crystal  symmetry  theory  remark  bulk modulus [GPa]
rhombohedral Rb5CuSbAs  R3m  DFT (PBEsol)  -  16
trigonal In2AlNP2  P3m1  DFT (PBEsol)  -  86
rhombohedral lanthanum rhodium telluride (La2RhTe)  R-3m  DFT (PBEsol)  -  66
tetragonal barium aluminum silicide (BaAl3Si)  I4mm  DFT (PBEsol)  -  60
rhombohedral sodium iron oxide (NaFeO3)  R-3c  HSE06 hybrid DFT  not the ground state  162
Ag2PbS3  Cmc21  SevenNet-0 (machine-learned potential)  -  49
rhombohedral LaPdCuZn intermetallic  R3m  PET-OMat-S (machine-learned potential)  -  71
trigonal magnesium zinc selenide (MgZn2Se3)  P3m1  BEEF-vdW  -  50
ZrPtCuAl  F-43m  HSE06 hybrid DFT  -  164
Zn5STe4  I-4  PET-MAD-S 1.6 (machine-learned potential)  -  51
monoclinic Ta5Rh intermetallic  C2/m  PET-OMat-S (machine-learned potential)  -  207
triclinic Mo2O2BrCl7  P1  SevenNet-0+D3(BJ) (machine-learned potential)  -  34
orthorhombic lithium thallium chloride (Li2TlCl3)  Immm  PET-MAD-S 1.6 (machine-learned potential)  -  28
K2AsF5  I4mm  DFT-LDA  -  27
Y6Cd2AlIn3  I4mm  DFT (PBEsol)  -  66
monoclinic Mg4TaPN6  Cm  DFT (PBEsol)  -  139
rhombohedral ordered Ba0.8Sr0.2Te  R-3m  SevenNet-0 (machine-learned potential)  -  25
GaAl7P8  P3m1  PET-OMAD-S (machine-learned potential)  -  82
tetragonal calcium manganese tin germanide (Ca4Mn4Sn3Ge)  I4mm  DFT (PBEsol)  not the ground state  49
tetragonal cesium sodium tantalum sulfide (CsNa2TaS4)  I-42m  DFT (PBEsol)  -  22
Cu2GaBiO6  R3  SevenNet-0 (machine-learned potential)  -  135
rhombohedral In4NP2As  R3m  GFN1-xTB (tight binding)  -  61
trigonal Pt3Cu2 intermetallic  P-3m1  DFT (PBEsol)  -  240
hexagonal calcium antimonide (CaSb)  P63/mmc  DFT (PBEsol)  -  41
trigonal BaSbAsO6  P312  DFT (PBEsol)  -  104
monoclinic GaAl2N2P  P21  DFT (PBEsol)  -  148
Mg2TiZn6  P6/mmm  SevenNet-l3i5 (machine-learned potential)  -  67
rhombohedral SrIn3 intermetallic  R-3m  PET-OMat-S (machine-learned potential)  doubtful: it relaxed to a cell whose proportions differ from the given one's by over 8%  28
tetragonal ZrCdAg2 intermetallic  I-4m2  PET-OMAD-S (machine-learned potential)  -  107
orthorhombic Cr5Pt intermetallic  Cmmm  PET-OMat-S (machine-learned potential)  -  99
monoclinic iridium tin telluride (IrSnTe4)  C2/m  PET-OMAD-S (machine-learned potential)  -  57
trigonal Pb2SnS2Te  P-3m1  DFT (PBEsol)  -  54